With r2SCAN+U, we obtain for CrPdKF6 [F-43m, #216] a density of 3.85 g/cm³ and an energy above competing phases of 32 meV/atom.
Calculations on Mn3B10 [P-1, #2] with r2SCAN yield a largest atomic moment of 0.92 μB, a magnetisation of 0.00 T and a size of the spin polarisation at Fermi level of 0.0 %.